Calculated properties

Calculations on thermal ALD of ZrAl3 on Al-terminated D023-ZrAl3(110) from ZrF4, then Al(C2H5)3 (doses: 10 Pa for 2 s then 100 Pa for 10 s, with 5 s purges) with a mean-field microkinetic model on r2SCAN+rVV10//rev-vdW-DF2 (worse than guessing on published processes) (remark: this model missed its lab check; no growth of ZrAl3, with solid ZrC favoured; that may be false, as this functional puts deposition too far uphill) yield a net Al growth per cycle (100 °C) of 0.00 atoms/nm² and a net Zr growth per cycle (100 °C) of 0.00 atoms/nm².

With DD-r2SCAN, we obtain for Cr on C's site in C (space group Fd-3m) (net spin 2 μB at charge 0 and 1 μB at charge -1) a transition level above valence band (0/-1) of 4.33 eV and a transition level below conduction band (0/-1) of 1.25 eV.

With rev-vdW-DF2, we obtain for Ti(N(CH3)2)4 adsorbed on Si-terminated C54-TiSi2(111) precovered with 13.2 H per nm² (surface cell area 1.82 nm²) (remark: the surface itself rearranges; the layer rearranges into a lower form than its reference; the layer has a lower arrangement that the search missed; the search may have missed a lower arrangement of the layer; may include a further rebuilding of the surface) a shortest bond from adsorbate N to surface Si of 1.93 Å, a longest Ti-N bond length within the adsorbate of 2.20 Å and a longest C-N bond length within the adsorbate of 1.49 Å.

Calculations on solute Re atoms in cubic titanium(IV) carbide (space group Fm3̄m, No. 225) (chemical potentials bounded by the elemental phases or spontaneous vacancy formation, competing compounds not considered) with r²SCAN (remark: not checked against measurements) yield an equilibrium activation energy of diffusion as an interstitial, from its most stable site (Ti-rich) of 9.46 eV and an equilibrium activation energy of diffusion as an interstitial, from its most stable site (C-rich) of 10.26 eV.

Calculations on an ordered monolayer of the phosphonic acid C7H9O3P (R-PO(OH)2 → RPO3H* + ½ H2, R = benzyl) on pristine (110) face of NiAl with rev-vdW-DF2 (remark: this kind of calculation missed its lab check) yield a packing density with the lowest energy per molecule (out of 3.46 and 4.33) of 3.46 molecules/nm².

With HSE, we obtain for Cr(Zr) in monoclinic zirconium(IV) oxide (charge 0, spin 1, about C1 symmetry, nucleus: Zr with 7 O at 2.04 to 2.28 Å, 3.1 Å from the atom with the most spin) a net spin on the atom (in its Voronoi cell) of 0.004 electrons, a net s spin on the atom (in its PAW sphere) of 0.003 electrons, a net p spin on the atom (in its PAW sphere) of 0.001 electrons and a net d spin on the atom (in its PAW sphere) of 0.002 electrons.

With r2SCAN ΔSCF on HSE06 geometries, we obtain for a Si atom (bonded to 2 O at 1.60 to 1.75 Å and 2 N at 1.67 Å; 1.6 Å from the defect's centre; 1.0 Å into the amorphous Si4O5N2 from the interface) at an N vacancy (charge +1; 0.4 Å into the amorphous Si4O5N2 from the interface) in a stack of Si₄O₅N₂ on (001) silicon (remark: atoms' shifts narrowly missed their lab check; one small model of the interface; atoms move off their sites; the frozen core made Si's shifts 12% too large in test molecules; includes this model's interface dipole) a core-level Si 2p binding-energy shift (relative to the mean line inside the Si without the defect) of 3.84 eV.

Calculations on the dissociation of adsorbed COOH into adsorbed CO₂ and H on CO-precovered Rh(211) (5.6 CO per nm²) (surface cell area 1.07 nm²) with rev-vdW-DF2 (remark: not checked against measurements) yield a reaction energy (each species adsorbed separately) of 0.09 eV.

With DD-PBE0 on HSE06 geometries, we obtain for Hg on Si's site in alpha-quartz SiO2 (space group P3221) (charge +1, spin 3/2, about C1 symmetry, nucleus: O with 2 Si at 1.60 to 1.62 Å, 2.54 Å from the atom with the most spin) (remark: a lower, rearranged state exists; the ground state is unsure) an isotropic ¹⁷O hyperfine coupling a of -5.61 MHz, an axial ¹⁷O hyperfine coupling b (A∥ = a + 2b) of -1.51 MHz, a quadrupole coupling eQVzz/h of ¹⁷O of -5.40 MHz and a net spin on the atom (in its Voronoi cell) of 0.023 electrons.

Calculations on interstitial B in Fe (space group Im-3m) (ferromagnetic, under 1 bar each of B2H6 and H2, if no compound forms) with PBEsol on rescaled RPBE geometries (remark: the same calculation in RPBE missed its lab check on heats of solution) yield a log10 of the solubility in B atoms per host atom (100 °C) of -6.8.

Calculations on an ordered monolayer of the phosphonic acid C12H11O3P (R-PO(OH)2 → RPO3H* + ½ H2, R = biphenyl-4-yl) on clean gold (111) surface (molecules packed at 3.43 per nm², 1 to a cell) with r2SCAN+rVV10 on rev-vdW-DF2 geometries (remark: not checked against measurements; without the herringbone reconstruction) yield a reaction energy per molecule (from the uncoated surface and the gas, negative if favourable) of -1.10 eV and a work function of the uncoated surface of 5.26 eV.

With r2SCAN+rVV10, we obtain for a bilayer of MoSSe (Se-Mo-S from the bottom) on MoSSe (S-Mo-Se from the bottom) in AbA BcB stacking (at +2% biaxial strain, sites lettered from the bottom, anions in capitals) (remark: not checked against measurements) an electron transfer from the lower layer to the upper of 1.30 ×10¹² cm⁻².

Calculations on the reaction of SiH₂(NH₂)(SiH₃) with H₂O₂ in water to give SiH₂(NH₂)(OSiH₃) and H₂O (1 M undissociated species in pure water, implicit solvent only) with LC-ωPBE-D3(BJ)/SMD//B3LYP-D4 (remark: checked against only a few measurements) yield a Gibbs energy of reaction at 25 °C of -522.8 kJ/mol.

Calculations on Al_2/m-HfO₂(1̄11) with 2.3 terminal OH/nm² and 2.3 bridging OH/nm² (most favorable adsorption geometry found, cluster unreacted with the surface) with GGA-PBEsol (remark: the same calculation in r2SCAN+rVV10 missed its lab check; rests on an intact structure that is metastable against reacting with the surface) yield a binding energy per atom against isolated adatoms (positive if bound) of 0.08 eV, an energy to detach one atom as an isolated adatom of 0.16 eV, an energy per atom relative to the bulk metal of 1.42 eV and a binding energy per atom against free atoms (positive if bound) of 2.39 eV.

Calculations on a C atom (bonded to 3 H and O; one of 4 alike) of intact adsorbed Ge(OMe)4 on bare Cu(111) surface (adsorbed at a surface density of 1.14 × 10¹⁴ per cm²) with r2SCAN ΔSCF on r2SCAN+rVV10 geometries (remark: not checked against measurements; at best metastable, as a reacted form is lower; the hole is probably overscreened in this small cell; a charge-transfer final state, so the main line may lie higher) yield a core-level C 1s binding-energy shift (relative to C bonded to 3 H and O in gaseous Ge(OMe)4, after adding the adsorbate-free surface's work function) of -1.21 eV and a final-state (screening) part of the C 1s shift (relative to C bonded to 3 H and O in gaseous Ge(OMe)4, after adding the adsorbate-free surface's work function) of -1.59 eV.

Calculations on Mg on Nb's site in Nb4N3 (space group I4/mmm) (the lowest of the inequivalent sites, rich limits set by the pure elements or spontaneous vacancies, ignoring other compounds) with RPBE on r2SCAN geometries (remark: not checked against measurements) yield a solution energy (Nb-rich, Mg from bulk Mg) of 0.18 eV and a solution energy (N-rich, Mg from bulk Mg) of -1.19 eV.

With HSE, we obtain for interstitial Fe (Feᵢ) diffusion in cubic magnesium monoxide (space group Fm3̄m, No. 225) (path: the lowest for long-range travel, charge +2) (remark: a rival form or path lies close; the supercell may bias an open shell's anisotropy; not checked against measurements) a slope of the migration barrier with tensile biaxial strain in the (001) plane (minimum over orientations) of -151 meV/%, a slope of the migration barrier with tensile biaxial strain in the (001) plane (maximum over orientations) of 62 meV/%, a slope of the migration barrier with tensile strain under uniaxial stress along [110] (minimum over orientations) of -72 meV/% and a slope of the migration barrier with tensile strain under uniaxial stress along [110] (maximum over orientations) of 31 meV/%.

With rev-vdW-DF2, we obtain for an ordered monolayer of the thiol C7H8S (R-SH → RS* + H*, R = benzyl, H* on a surface anion) on pristine (110) surface of rutile SnO₂ (molecules packed at 2.33 per nm², 1 to a cell) (remark: this kind of calculation missed its lab check; sensitive to the slab's thickness; such tilts were far too large) a tilt of the tails from the surface normal of 67 degrees.

Calculations on the F(O)–Sc(Hf) pair in hafnium zirconate (space group Pc, No. 7) (polar orthorhombic phase, Hf and Zr in alternate (001) planes, charge -1, spin 1/2, on the O site with 2 Hf and 1 Zr at a mean 2.11 Å, about C1 symmetry, nucleus: Zr with 7 O at 2.06 to 2.26 Å, 3.52 Å from the atom with the most spin) with r2SCAN on HSE06 geometries (remark: hardly checked against measurements for such a metal; the orbital term is left out, and may be large; the isotropic part lacks core polarization; in a test radical the isotropic part was over 25% off the all-electron value) yield an axial ⁹¹Zr hyperfine coupling b (A∥ = a + 2b) of 1.22 MHz.

With optB88-vdW//rev-vdW-DF2, we obtain for the dissociation of Ru(CO)₄* into Ru(CO)₃* and CO* on the Ru(0001) surface precovered with CO at 3.9 nm⁻² (surface cell area 1.02 nm²) (remark: the same calculation in rev-vdW-DF2 missed its lab check on clean surfaces' barriers; a ligand is bound by another atom than usual; an adsorbed state may be short-lived; the barrier may be far too high, as the top wasn't joined to the reactant; no saddle, as the path falls straight to the products) an energy of the proposed path's top above the adsorbed reactant of 0.18 eV.

Calculations on the aqueous cleavage of the Ti-N bond of Ti(OH)3-NHTi(OH)3 (a cluster model of the oxidised surface of a nitride of Ti) by HF2⁻ with NH4⁺ (3 additional explicit water molecules, 1 M preassociated etchant, incoming ligand binds to the metal first) with r2SCAN-D4/SMD//B3LYP-D4 (remark: this method missed its lab check; no saddle was found, so a constrained structure stands in for it; includes the metal's uptake of water; the metal may hold too few waters; forms with a further bridge, which can be much lower, were left out) yield a Gibbs energy of the third transition state relative to the separated reactants (Ti-N breaks, 25 °C) of -67.9 kJ/mol.

With r²SCAN, we obtain for the O atom (of those within 4 Å) whose 1s level changes most at an O vacancy (charge 0) in amorphous In-Zn oxide (In:Zn = 1:3) (remark: such values missed their lab check; a learned potential made the glass; most sites may ionize in a larger cell; some sites aren't minima in HSE06; some sites include a lasting rearrangement of the glass) a size of the quadrupole coupling C_Q of ¹⁷O (mean over the 11 sites where it's bonded to 1 In and 3 Zn) of 2.34 MHz and a size of the quadrupole coupling C_Q of ¹⁷O (mean over the 7 sites where it's bonded to 4 Zn) of 2.32 MHz.

With DD-r2SCAN + one-dimensional multiphonon theory with HSE06 coupling, we obtain for a vacancy of Ti in tetragonal SrTiO3 (space group I4/mcm) (net spin 1 μB at charge -1 and 0 μB at charge -2, in a metastable form at charge -1) (remark: one charge is never the lowest (negative U); depends on the cell's size; may include a distortion of the host itself; such values missed their lab check badly, and real capture can be far faster) a direct multiphonon capture cross-section at 300 K (electron capture at charge -1) of 2.4e-19 cm².

Calculations on an ordered monolayer of the carboxylic acid C8H8O2 (R-COOH → RCOO* + H*, R = benzyl, H* on a surface anion) on pristine (111) face of Cu₂O (molecules packed at 3.23 per nm², 1 to a cell) with optB88-vdW on rev-vdW-DF2 geometries (remark: this kind of calculation missed its lab check; such changes were mostly too negative; a non-stoichiometric surface may be more stable; protons moved, so the layer isn't quite the equation's product; includes a rearrangement of the surface) yield a change in work function on coating (the step in the vacuum level, with no band bending) of -1.14 eV.